According to PBE, Fe$_3$Co$_5$ intermetallic in Pmm2 (uniaxially strained by -0.75% along [001]) has a magnetic moment per atom of 2.10 Bohr magnetons per atom.
According to HSE06, CrI2 in P21 (+1.5% biaxial strain in the (010) plane) has a magnetic moment per atom of 0.00 Bohr magnetons per atom.
According to LDA (VWN), CoZrH$_3$ (cobalt zirconium hydride) in Cmcm (AFM stacking of FM (001) layers) has a magnetic moment per atom of 0.00 Bohr magnetons per atom.
At the PBE+U level, Eu5PbGe5 in P-6m2 shows a magnetic moment per atom of 3.23 Bohr magnetons per atom.
According to PBEsol, K$_2$OsBr$_6$ (potassium osmium bromide) in Fm$\bar{3}$m (uniaxially strained by -1% along [001]) has a magnetic moment per atom of 0.22 Bohr magnetons per atom.
At the optB88-vdW level, CoPt$_2$Ni intermetallic in Pmmm shows a magnetic moment per atom of 0.80 Bohr magnetons per atom.
At the HSE06 level, ZrVSe$_4$ (zirconium vanadium selenide) in Pc shows a magnetic moment per atom of 0.17 Bohr magnetons per atom.
When PtCo (L1_0, P4/mmm) at ambient pressure is measured, the saturation moment per atom is 0.95 μB (sample only partially ordered, neutron diffraction). At the PBEsol level, Bh PtCo in P$\bar{6}$m2 (at a pressure of 4 GPa) shows a magnetic moment per atom of 1.13 Bohr magnetons per atom.
According to RPBE, MnZnS$_2$ (manganese zinc sulfide) in Cm ((001) biaxial strain, ε = +1%) has a magnetic moment per atom of 0.00 Bohr magnetons per atom.
According to PBEsol, CsRbFe$_4$As$_4$ (cesium rubidium iron arsenide) in Cmmm has a magnetic moment per atom of 0.31 Bohr magnetons per atom.
At the PBEsol level, LaVZn$_2$ intermetallic in P4/mmm (lattice fixed to that of LaMnZn$_2$) shows a magnetic moment per atom of 0.37 Bohr magnetons per atom.
According to PBE, CoNiAl$_2$ intermetallic in P2/m ((010) biaxial strain, ε = -0.75%) has a magnetic moment per atom of 0.18 Bohr magnetons per atom.
At the PBE level, NiAs-type MnTe ((0001) biaxial strain, ε = -2%) shows a magnetic moment per atom of 0.00 Bohr magnetons per atom.
According to PBE+U, MgAg$_2$V$_2$F$_{14}$ (magnesium silver vanadium fluoride) in C2/m has a magnetic moment per atom of 0.00 Bohr magnetons per atom.
According to BLYP, LaTiFe$_4$Si$_4$ (lanthanum titanium iron silicide) in C2/m (uniaxially strained by -1.5% along [010]) (remark: doubtful) has a magnetic moment per atom of 0.07 Bohr magnetons per atom.
At the r2SCAN level, Ba$_3$RhCrO$_6$ (barium rhodium chromium oxide) in R$\bar{3}$c shows a magnetic moment per atom of 0.00 Bohr magnetons per atom.
At the LAK level, Cr4S3Se3 in R3 shows a magnetic moment per atom of 0.00 Bohr magnetons per atom.
According to PBE+U, EuCu$_9$Zn$_2$ intermetallic in P6$_3$/mmc has a magnetic moment per atom of 0.60 Bohr magnetons per atom.
At the PW91 level, Fe$_2$CuNi intermetallic in R$\bar{3}$m shows a magnetic moment per atom of 1.38 Bohr magnetons per atom.
At the PBEsol level, KMnP in P4/nmm shows a magnetic moment per atom of 0.00 Bohr magnetons per atom.
According to r²SCAN+rVV10, Na2CoSnO4 in C2/m (+1% biaxial strain in the (001) plane) has a magnetic moment per atom of 0.38 Bohr magnetons per atom.
According to PBEsol, MnO$_2$ (manganese oxide) in P4$_2$/mnm (lattice fixed to that of ReO$_2$) has a magnetic moment per atom of 0.99 Bohr magnetons per atom.
According to AM05, VNbO$_4$ (vanadium niobium oxide) in P2$_1$ (in the ferromagnetic phase) (remark: doubtful) has a magnetic moment per atom of 0.32 Bohr magnetons per atom.
At the LDA level, Cr$_2$CN in P4/mmm (at a pressure of 8 GPa) shows a magnetic moment per atom of 0.45 Bohr magnetons per atom.